DFT results

LaCoH6 in R-3m by GAM → lowest optical-branch frequency at the BZ center (negative for an imaginary mode) 63.94 cm⁻¹, mean high-frequency relative permittivity 7.942, long-wavelength index of refraction (isotropic average) 2.818, birefringence n∥ − n⊥ relative to the optic axis 0.088